Computed values

InAl(BO3)2 (space group R-3) | r²SCAN | volume per atom: 9 Å^3/atom
Zn3B4O9 (space group Cmm2) | a calculation of effective masses (r2SCAN on HSE06's structure, without spin-orbit coupling) | splitting between the spin-up and spin-down conduction band minima: 0.00 eV | energy of the next band above the CBM at the same k-point, relative to the CBM: 1.91 eV | minimum energy spacing between the highest and second-highest valence bands near the band edge: 0.04 eV | smallest principal effective mass of holes: 3.14 m_0 | hole effective mass in the heaviest direction: 13.34 m_0 | splitting between the spin-up and spin-down valence band maxima: 0.00 eV
La29As24Te4Se3 (space group C2/m) | r2SCAN+rVV10 | weighted surface energy of the Wulff shape: 0.50 J/m^2 | Wulff area fraction of the main facet family: 52 % | flatness of the equilibrium crystal shape: 2.29 | ΔEf (5 nm particle): -1.694 eV per atom
ScAlO3 perovskite, interstitial potassium atom (K(i)) | the study of a defect (r2SCAN, against HSE06's band edges, with one trapped carrier's self-interaction removed) | defect formation energy E_f (EF at midgap, most favorable chemical potentials): 9.60 eV
Sc2Nb3Si4 (space group P21/c) | r²SCAN | mean E_vac for a set of vacancies: 2.81 eV
Hg3(BF4)2S2 (space group R-3m) | HSE06+D3 | calculated min. direct gap: 5.18 eV | calculated density: 4.94 g/cm3
BaNiCu4 (space group P-6m2), (20-21)-oriented surface, NM calculation | r²SCAN | specific surface energy: 1.0 J/m^2
Co6Ta2Mo2O17 (space group R32), scheme: MBD-FI, parts: layers | HSE06 without dispersion (on r2SCAN+U+rVV10's structures) | exfoliation energy per unit area from dispersion-uncorrected HSE06: -0.2 meV Å⁻²